With r2SCAN, we obtain for In5GaAl2As8 [Amm2] a volume of 26.2 Å³/atom.
Calculations on Ag1 Cu1 La2 [#26] with HSE06 yield a calculated band gap of 0.00 eV.
Calculations on a (010) slab of Rh5 V1 [#65] (5.6 Å thin film) with PBEsol yield a surface energy of 2.50 J/m2.
With r2SCAN, we obtain for Ga3 Ir4 V1 [#12] a lattice constant a of 5.692 Å, a lattice constant b of 5.692 Å and a lattice constant c of 7.425 Å.
With r2SCAN, we obtain for germanium-site silicon (SiGe) (site 2 of 3) in Ge4 Ta3 Ti3 [#5] (1 of 12 replaced) a substitution energy of -0.49 eV.
When Sr2IrO4 (I41/acd) is measured, the saturation moment per atom is 0.0071 μB (polycrystal, 5 K, weak ferromagnet, value at 70 kOe, magnetometry). With HISS, we obtain for Sr2IrO4 [I4/mmm] a magnetic moment of 0.14 μB/atom.
Calculations on a (100) slab of Ge1 Ni3 [#139] (9.0 Å thin film) with HSE06 yield a density of states within about 0.2 eV of the Fermi level of 0.385 states/eV per atom.
With r2SCAN, we obtain for a neutral copper-site vacancy (VCu) in Cu1 Ir2 Zn1 [#99] (simulation box of 32 atoms) a density of states within about 0.4 eV of the Fermi level of 0.703 states/eV per atom.
Calculations on silicon-site antimony (SbSi) in Ag3 Ge1 Si2 Y3 [#157] (1 of 6 replaced) with r2SCAN yield a substitution energy of -0.24 eV.
Calculations on ordered Ta3Te0.5S1.5 [#38] with rev-vdW-DF2 yield a volume of 19.0 Å³/atom.
Calculations on the (101) surface of ScSnTe [P4/nmm] (11.1 Å film) with r2SCAN yield a surface energy of 0.64 J/m2.
Calculations on neutral indium on the aluminum site (InAl) in Al1 As6 Ga3 In2 [#25] (48-atom supercell, elemental reference states) with r2SCAN yield a formation energy of 0.56 eV.
With r2SCAN, we obtain for Ca1 Mg3 [#194] a density of states within about 0.4 eV of the Fermi level of 0.551 states/eV per atom.
With PBEsol, we obtain for a neutral Au vacancy in BaSrAu4 [P6/mmm] (24-atom cell) a density of states within about 0.4 eV of the Fermi level of 0.346 states/eV per atom.
With HSE06, we obtain for a (0001) slab of As1 Fe3 [#194] (4.2 Å thin film) a density of states within about 0.2 eV of the Fermi level of 0.377 states/eV per atom, a spin polarisation near the Fermi level of -20.00 % and a largest spin moment on one atom of 3.275 μB.
With r2SCAN, we obtain for Ge4 Pd1 Pt3 Y2 [#115] a lattice constant a of 4.280 Å and a lattice constant c of 10.05 Å.
Calculations on the (100) surface of Hf2CuGe2 [C2/m] (8.9 Å film) with PBEsol yield a surface energy of 2.04 J/m2.
With MACE-MPA-0 (machine-learned potential), we obtain for a (110) slab of Fe2 Ge1 Hf1 [#225] (4.2 Å thin film) a surface energy of 1.76 J/m2.
Calculations on Zr substituting for Nb (next to 12 Nb, 1 Pd and 1 W) in Nb6WPd [I4/mmm] (1 in 24) with HSE06 yield a density of states within about 0.4 eV of the Fermi level of 0.636 states/eV per atom.
Calculations on a neutral tin-site vacancy (VSn) (site 2 of 4) in C1 Ge7 Si4 Sn4 [#6] (32-atom supercell, elemental reference states) with LDA (remark: doubtful: it includes the strain energy of another functional's geometry) yield a formation energy of 2.53 eV.
Calculations on phosphorus-site selenium (SeP) in Ba1 Mn1 P1 [#129] (1 of 8 replaced) with PBEsol+DMFT yield a largest lasting moment of a d shell in the paramagnet of 1.888 μB and a largest instantaneous moment of a d shell of 2.577 μB.
With PBEsol, we obtain for the neutral oxygen self-interstitial (O_i) in rutile-type silica (supercell of 24 atoms, under oxygen-rich conditions) a formation energy of 5.29 eV.
Calculations on Co1 Fe1 Ti1 V1 [#216] with PBEsol yield a density of states within about 0.2 eV of the Fermi level of 0.956 states/eV per atom, a mean Fermi velocity of 2.385 10⁵ m/s, a spin polarisation near the Fermi level of 57.69 %, a shear modulus (Hill average) of 69.66 GPa, a Young's modulus (Hill average) of 188.7 GPa and an elastic constant C11 of 305.4 GPa.
With HISS, we obtain for Co4 Ga3 Ta1 [#139] a calculated band gap of 0.00 eV.